Calculated properties

r2SCAN+rVV10 run on tetragonal magnesium aluminum tin arsenide MgAl2SnAs4 (I-42m) finished: magnetic moment = 0.00 Bohr magnetons per atom
r2SCANh, of the electrons alone, at long wavelengths run on monoclinic TaInO4 finished: optical anisotropy Δn = 0.076, refraction index = 2.071
PBEsol run on orthorhombic zirconium germanide ZrGe2 (010) (Cmcm) finished: E_surf = 1.46 J m⁻²
r2SCAN+rVV10 run on cubic manganese hydride Mn4H7 (P-43m) (remark: without scattering by electrons or spins; metallic, and in good metals electrons carry most of the heat; the lattice part leaves out scattering by electrons, so may be too high) finished: r2SCAN phonon thermal conductivity in the a direction at 300 K from Boltzmann transport theory = 35.18 W/(m K), lattice thermal cond. κ_latt ∥ b (T = 300 K, r2SCAN, Boltzmann eq.) = 35.18 W/(m K), c-axis lattice thermal conductivity at 300 K from the Boltzmann transport equation with r2SCAN = 35.18 W/(m K), mean κ_lat at 300 K with no phonon–isotope scattering (r2SCAN phonon BTE) = 35.18 W/(m K), r2SCAN Boltzmann-transport lattice thermal conductivity κ_l along the best-conducting direction at 300 K = 35.18 W/(m K)
a fit to the RPA's screening (on r2SCAN's bands) run on orthorhombic strontium yttrium oxide SrY2O4 (Pnma) finished: screening parameter μ = 1.42 Å⁻¹
r2SCAN run on inverse spinel SnMg2O4 (Imma) finished: B_0 = 147 GPa
HSE06 run on monoclinic ZnCu2SiSeS3 (Cm) finished: formation energy per atom = -0.66 eV per atom
r2SCAN run on orthorhombic yttrium molybdenum carbide YMoC2 (001) (Pnma) finished: electron work function = 4.43 eV
r2SCAN+U run on ilmenite-type MnGeO3 (R-3) finished: B_0 = 184 GPa
r2SCAN+rVV10 run on GaAl3O6 (P-1) finished: mean atomic volume = 9.5 A^3/atom
HSE06 run on Sr2BiScO6 (P21/c) finished: calculated VBM–CBM gap = 3.76 eV
PBEsol, with HSE06's band energies run on Si2BP (I-42d) finished: weighted electron mobility μ(m*_DOS/m_e)^(3/2) = 470 cm²/(V s), electron mobility along [001] (tetragonal) or [0001] (trigonal or hexagonal) = 160 cm²/(V s)
r2SCAN run on wurtzite SiC finished: calculated VBM–CBM gap = 2.66 eV [expt.: band gap = 3.2 eV (2H)]
Boltzmann equation in r2SCAN run on Zn4SeS3 (I-42m), temperature: 300 finished: average κ_L at 300 K (BTE, r2SCAN) = 22.57 W/(m K), lowest principal lattice thermal conductivity at 300 K from the phonon Boltzmann equation with r2SCAN force constants = 22.09 W/(m K), max/min LTC anisotropy at 300 K (DFT-r2SCAN + BTE) = 1.07, mean relative phonon linewidth at 300 K (BTE, r2SCAN) = 1.51 %, wave-like tunneling fraction of the lattice thermal conductivity at 300 K from the Boltzmann transport equation with r2SCAN = 0.72 %
r2SCAN run on half-Heusler RuTaSb finished: r2SCAN Boltzmann-transport lattice thermal conductivity κ_l along the best-conducting direction at 300 K = 22.43 W/(m K)
Boltzmann transport at a constant relaxation time (r2SCAN's bands fitted to HSE06's, with spin-orbit coupling) run on chalcopyrite ZnSiAs2 (I-42d), temperature: 600, bands: hse06, doping: 20 finished: Seebeck coefficient at 600 K and an electron concentration of 10²⁰ cm⁻³ in the constant relaxation time approximation = -202 μV K⁻¹, transport effective mass of electrons for n = 10²⁰ cm⁻³ at 600 K = 0.37 m_e, complexity factor (n-type, 10²⁰ carriers/cm³, 600 K) = 4.8, n-type PF_max (600 K, τ = 10 fs) = 42.1 μW/(cm K²), maximum n-type power factor along the best axis at 600 K (τ = 10 fs) = 43.0 μW/(cm K²), thermoelectric power factor (PF) anisotropy ratio, best/worst axis, with electron doping optimized for the best axis (T = 600 K) = 1.0